Calculated properties

Compound & Symmetry & System & Theory & Remark & Result \\
\hline
TaSi2 & P6222 & S trapped at a vacancy of Ta & RPBE on rescaled r2SCAN geometries & not checked against measurements & log₁₀(N_vac/N_host) for a trapped S fraction of 0.5 at T = 100 °C -50.8; log₁₀(N_vac/N_host) for a trapped S fraction of 0.5 at T = 400 °C -28.4; log₁₀(N_vac/N_host) for a trapped S fraction of 0.5 at T = 800 °C -18.0 \\
tungsten selenide (WSe2) & - & Se PKA, 2H polytype, bonded to 3 W, 168-atom cell at 0 K, at r2SCAN+rVV10's lattice, kicked about 3° off [11-20], 47° from pointing at a bonded neighbour, on a line that passes 0.2 Å from the Se atom 3.3 Å ahead, one trajectory after a recoil of 29.7 eV & r2SCAN molecular dynamics & - & PKA displacement at t = 60.79 fs 2.50 Å; PKA displacement at t = 91.85 fs 2.94 Å; PKA displacement at t = 141.93 fs 2.76 Å; PKA displacement at t = 206.41 fs 2.30 Å; PKA displacement at t = 308.83 fs 3.73 Å; PKA displacement at t = 465.91 fs 3.09 Å \\
Si(111), with one OH on each top Si atom & - & ordered monolayer of the aminosilane C14H16F17NSi (O-H* + R-SiMe2(NMe2) → O-SiMe2R* + HNMe2, R = 1H,1H,2H,2H-perfluorodecyl), 2.23 molecules per nm², 2 per cell & rev-vdW-DF2 & this kind of calculation missed its lab check & molecular layer thickness, taken as the vertical distance from the uncoated surface's top atom to the layer's top atom, H not counted 11.1 Å \\
Si-O bond breaking by H2F3⁻ (aqueous, SiO_xN_y cluster model Si(NH2)3-OSiH3) & - & 3 further explicit waters, etchant at 1 mol/L, an alternative to the lowest path found, associative path & ωB97M-V/SMD//B3LYP-D4 & this method missed its lab check & Gibbs free energy of activation ΔG‡ at 25 °C for the greatest climb from the reactants or any previously reached minimum 86.4 kJ mol⁻¹ \\
zinc-blende GaAs & - & vacancy–tellurium complex (Vac_Ga–Te_As), charge 0, spin 1, about C3v symmetry, nucleus: Te with 3 Ga at 2.64 Å, part of the defect, 3.68 Å from the atom with the most spin & DD-PBE0 on HSE06 geometries & the ground state is unsure; probably depends on the cell's size & integrated spin magnetization in the atom's Voronoi volume 0.018 electrons \\
SiHCl3* → SiCl3* + H* on Co/Si-terminated CoSi(100) with 3.4 preadsorbed CO per nm² & - & 1.17 nm² cell & RPBE//rev-vdW-DF2 & an earlier saddle may be higher; the clean surface's value is doubtful & transition-state destabilization relative to the clean surface, both energies referenced to the gas (positive = less stable) 0.37 eV \\
amorphous mixed oxide of indium, gallium and zinc in the atomic proportions 10:1:1 & - & In atom (bonded to 5 O; to 6 O without the defect; 2.00 Å from the defect) at an O vacancy (charge +2; the missing O was bonded to 3 In and 1 Zn; nearest metals In at 2.0 Å, Zn at 2.2 Å, In at 2.2 Å, In at 2.9 Å and Zn at 3.1 Å) & r2SCAN & not checked against measurements; a learned potential made the glass; includes a lasting rearrangement of the glass; without the cell's charged background, about 0.2 eV higher per unit of positive charge; with the core hole its sign may differ & initial-state In 1s core-level binding energy shift relative to the In average in the defect-free film 0.51 eV; change in the atom's initial-state In 1s binding energy on introducing the defect 0.33 eV \\
Ge(110), with one H on each top Ge atom & - & etch step Cl2(g) → Cl (on a further H) + Cl (on the site's own Ge and its neighbour Ge), with the surface's Ge-Ge (the named bond) and Ge-Ge and Ge-H parted, which frees HCl (the first reaction of Cl2 near the Ge-Ge back bond of (*Ge)(*GeH)GeCl2; once the site has reacted with 1 HCl), 1.36 nm² cell & rev-vdW-DF2//r2SCAN+rVV10 & r2SCAN+rVV10 missed its lab check on barriers; a lower path may exist; another bond may react more easily & activation energy E_a, referenced to the adsorbed state 0.20 eV; transition-state energy relative to the separated reactants -0.09 eV; reverse activation energy 1.59 eV; overall barrier (largest rise from any state to a later one) 0.20 eV \\
initially bare anatase TiO2(001), after replacing 7.0 O per nm² by 2 Cl each & - & reaction O(surface) + Cl2(g) → 2 Cl(surface) + 1/2 O2(g), 1.28 nm² cell & r2SCAN+rVV10 & not checked against measurements; a rebuilt layer, which a real surface needn't reach; the starting surface has a lower form & mean ΔE_rxn from zero up to this coverage -0.37 eV \\
substitutional fluorine impurity (F_O) in amorphous In-Ga-Zn-O of composition In:Ga:Zn = 1:3:2 & - & at an O site originally bonded to Ga at 1.89 Å, Zn at 1.99 Å, Zn at 1.99 Å, Zn at 2.00 Å, Fermi level at the conduction band minimum, against ½F2 and ½O2 & HSE06 (relaxed in HSE06) & a learned potential made the glass; not checked against measurements; one site in one model & energy required to form the defect in charge state +1 -0.66 eV \\
h-BN & P6_3/mmc & magnesium atom occupying a boron lattice site, at the measured lattice, charge +1, spin 1, about C3v symmetry, nucleus: B with 3 N at 1.44 to 1.45 Å, 3.82 Å from the atom with the most spin, mean of 3 alike & HSE06 & - & boron-11 quadrupole coupling constant (QCC) 3.71 MHz; asymmetry parameter of the electric-field-gradient (EFG) tensor 0.04; integrated spin magnetization in the atom's Voronoi volume -0.002 electrons; p contribution to the site's PAW-sphere spin magnetisation -0.001 electrons \\
Ga vacancy near the interface between SiO2 and GaN(1-100) & - & 4.3 Å into the GaN from interface 2, at a site bonded to 4 N & TASK & one site in one model; the same calculation in HSE06 missed its lab check & effective correlation energy U_eff at charge state -1 0.53 eV; effective correlation energy U_eff at charge state -2 0.55 eV \\